According to r²SCAN, Ta on the Zr site (site 1 of 2) in ScHfZr6 in P-6m2 (1 in every 18 substituted) has a substitution energy of 0.6 eV. According to MS-PBEl, Ag on the Cu site in PtNiCuAl3 in P3m1 (1 in every 6 substituted) (remark: doubtful: it includes the strain energy of another functional's geometry) has a substitution energy of 0.6 eV. According to MACE-MPA-0 (machine-learned potential), Ga on the Al site (site 2 of 2) in Zn3Al2Sn3N8 in P-4 (1 in every 4 substituted) has a substitution energy of 1.8 eV. At the r²SCAN level, Zn substituting for Au in LaAuO3 in P21/m (1 in 6) (remark: doubtful) shows a substitution energy of -1.1 eV. At the HSE06 level, S substituting for Br in Cs2PdI2Br4 in I4/mmm (1 in 16) (remark: doubtful: it includes the strain energy of another functional's geometry) shows a substitution energy of 2.1 eV. At the PBEsol level, Ga on the B site in AlB3N4 in P-43m (1 in every 12 substituted) shows a substitution energy of 1.7 eV. According to LDA, Sb on the Pb site in CaPb4S5 in I4/m (1 in every 12 substituted) has a substitution energy of 1.5 eV. According to r2SCAN+SOC, Ta on the Nb site (14-fold site) in Ti2Nb5Mo in I4/mmm (1 in every 20 substituted) (remark: doubtful: it includes the strain energy of another functional's geometry) has a substitution energy of 0.0 eV. At the PBEsol level, Te substituting for P (4-fold site) in LiP in P21/c (1 in 32) shows a substitution energy of 1.2 eV. According to MACE-MPA-0+D3(BJ) (machine-learned potential), Fe on the Ti site in Ti3Al (trititanium aluminide) in P6_3/mmc (1 in every 18 substituted) has a substitution energy of 0.4 eV. According to r2SCAN+D4, S on the Cl site (site 2 of 2) in RbCl (rubidium chloride) in R3m (1 in every 14 substituted) has a substitution energy of 3.4 eV. According to r2SCAN+rVV10, S substituting for N (site 4 of 6) in TiVW4N6 in Pm (1 in 12) has a substitution energy of 2.7 eV. According to r²SCAN, Ag on the Pb site in β-LiPb (1 in every 16 substituted) (remark: doubtful) has a substitution energy of 0.4 eV. According to LDA, N on the S site (next to 3 Mo) in TiMo3S2Se6 in Cm (1 in every 4 substituted) (remark: doubtful: it includes the strain energy of another functional's geometry) has a substitution energy of 1.2 eV. At the WC level, Ge substituting for Sb in Hf3Ti7Ga3Sb3 in P-62m (1 in 6) (remark: doubtful: it includes the strain energy of another functional's geometry) shows a substitution energy of -0.6 eV. At the rVV10 level, H on the O site (site 1 of 3) in SO3 (sulfur trioxide) in P2_1/c (1 in every 24 substituted) shows a substitution energy of 2.2 eV. According to SCAN+rVV10, S substituting for B in YIr4B4 in P42/n (1 in 16) (remark: doubtful: it includes the strain energy of another functional's geometry) has a substitution energy of 1.2 eV. At the r2SCAN+rVV10 level, As on the O site (site 5 of 5) in Ba2NiTe4O10Cl2 in P-1 (1 in every 20 substituted) shows a substitution energy of 4.7 eV. At the r²SCAN level, Mo substituting for Nb in NbCuIn2 in P4/mmm (1 in 8) shows a substitution energy of 1.1 eV. According to rev-vdW-DF2, Te substituting for Se in Mo3VS6Se2 in Imm2 (1 in 4) (remark: doubtful: it includes the strain energy of another functional's geometry) has a substitution energy of 0.8 eV. According to PET-OMAD-S (machine-learned potential), In on the Sb site in HfTiSb in P4/nmm (1 in every 8 substituted) has a substitution energy of 1.2 eV. At the SevenNet-0 (machine-learned potential) level, In on the Si site in NiSi (nickel monosilicide) in Pmmn (1 in every 16 substituted) (remark: doubtful: it relaxed to a cell whose proportions differ from the given one's by over 8%) shows a substitution energy of 1.4 eV. According to HSE06, W on the Cr site in BaCrO4 (barium chromate) in Pnma (1 in every 8 substituted) (remark: doubtful: two programs disagree under PBEsol) has a substitution energy of -2.2 eV. According to LDA, Br on the Se site in RbAg3Se2 in P-3m1 (1 in every 12 substituted) (remark: doubtful: it includes the strain energy of another functional's geometry) has a substitution energy of 0.5 eV. At the PBEsol level, Cd on the Zn site (site 4 of 7) in Zn7S4Se3 in Cm (1 in every 14 substituted) shows a substitution energy of 0.5 eV. According to r²SCAN, Cl on the Se site (next to 3 Pd) in PtPd2Te4Se2 in Cm (1 in every 6 substituted) has a substitution energy of -0.4 eV. At the r²SCAN level, Au on the Ir site (next to 8 Ir and 4 Ru) in RuIr3 in P4/mmm (1 in every 24 substituted) shows a substitution energy of 1.4 eV. According to PET-OMat-S (machine-learned potential), P on the S site (site 1 of 3) in Ti4PdS8 in C2/m (1 in every 16 substituted) has a substitution energy of 1.2 eV. At the optPBE-vdW level, In on the vanadium site (site 1 of 3) in HfV3O8 in Pmmm (1 in every 9 substituted) (remark: doubtful: it includes the strain energy of another functional's geometry) shows a substitution energy of 2.6 eV. According to HSE06, Ge substituting for B in Ca3BPO3 in P63/mmc (1 in 6) has a substitution energy of 4.7 eV. According to HSE06, Ni on the Au site (site 1 of 2) in Au4InSb in P2/c (1 in every 16 substituted) (remark: doubtful: it includes the strain energy of another functional's geometry) has a substitution energy of 0.1 eV. At the r²SCAN level, Bi on the Hg site (next to 1 Se and 3 Te) in CdHg3SeTe3 in Amm2 (1 in every 12 substituted) shows a substitution energy of 1.0 eV.